| compound | system | theory | remark | result |
|---|---|---|---|---|
| TiN(111), with a full layer of O in the places of the next N, and H on one O in three | surface Ti atom (bonded to 3 O, and to 2 O of the adsorbate; 0.6 Å above the adsorbate-free surface's top heavy atom) beside reacted O2 (turned into HO2 (with H from the slab, on Ti)), coverage 1.08 per nm² | r2SCAN ΔSCF on r2SCAN+rVV10 geometries | its lab check passed, but had no case like this; an idealized termination; its calibration, in a metal, may not carry over; other products may be lower | titanium 2p3/2 electron binding energy below the Fermi level after calibration against a single experimental peak 455.97 eV |
| amorphous HfO2 sandwiched between TiN(001) electrodes | Ti atom (bonded to 5 N at 2.07 to 2.16 Å and 1 O at 2.11 Å; in the electrode's outer plane) in a stack | r2SCAN ΔSCF | atoms' shifts narrowly missed their lab check; one small model of the interface; the stack has a lower, rebuilt form | Ti 2p3/2 CEBE (zero at E_F, scale calibrated to one measured line) 455.49 eV; Ti 2p CLS vs. mean BE inside the electrode 0.31 eV |
| junction of amorphous HfO2 and amorphous SiO2 between TiN(001) slabs with its oxygen content raised by 1.7 atoms per square nanometer | Ti atom (bonded to 5 N at 1.98 to 2.12 Å; in the electrode's outer plane against the amorphous SiO2) in a stack | LAK ΔSCF on r2SCAN geometries | atoms' shifts narrowly missed their lab check; one small model of the interface | Ti 2p3/2 CEBE (zero at E_F, scale calibrated to one measured line) 455.22 eV; Ti 2p CLS vs. mean BE inside the electrode 0.22 eV |
| clean C54 TiSi2(001) surface | surface Ti atom (bonded to 7 Si, and to O and C of the adsorbate; 0.1 Å above the adsorbate-free surface's top heavy atom) beside intact adsorbed CoCp(CO)2, coverage 0.64 per nm² | r2SCAN ΔSCF on r2SCAN+rVV10 geometries | its lab check passed, but had no case like this; the thin slab distorts; the surface is metastable, as it has a lower form; its calibration, in a metal, may not carry over; at best metastable, as a reacted form is lower; a bond of the surface opens | titanium 2p3/2 electron binding energy below the Fermi level after calibration against a single experimental peak 454.04 eV |
| TiN(001)/m-ZrO2(010)/TiN(001) stack with 5.5 extra O atoms per nm² | Ti atom (bonded to 1 O at 1.85 Å and 5 N at 2.11 to 2.34 Å; 2.0 Å from the defect's centre; in the electrode's outer plane) at an O vacancy (2.0 Å into the monoclinic ZrO2(010) from the electrode's outer plane) in a stack | LAK ΔSCF on r2SCAN geometries | atoms' shifts narrowly missed their lab check; one small model of the interface; includes a wider rearrangement of the stack; atoms move off their sites; the defect has rebonded away from its first site | Ti 2p3/2 CEBE (zero at E_F, scale calibrated to one measured line) 455.98 eV; Ti 2p XPS peak shift on the binding-energy scale, measured from the mean position inside the defect-free electrode 1.07 eV |
| OH-terminated anatase TiO2(001) (4.7 terminal OH nm⁻²) | Ti atom (in Cl2HOTi; bonded to O and 2 Cl, and to 2 O of the surface) of the adsorbed product of the step O-TiCl3* + H2O → O-TiCl2(OH)* + HCl (earlier: TiCl4 binds at O-H and loses Cl as HCl), coverage 0.78 per nm² | r2SCAN ΔSCF on r2SCAN+rVV10 geometries | its lab check passed, but had no case like this; the real surface's full reconstruction is left out; its calibration, in a metal, may not carry over; the product may have lower forms; less sure, as electrons probably drifted into a level that the hole pulls down; less sure for a transition metal in a compound | Ti 2p3/2 XPS peak position on a binding-energy scale zeroed at the adsorbate-free surface's vacuum level and calibrated with one measured line 463.49 eV |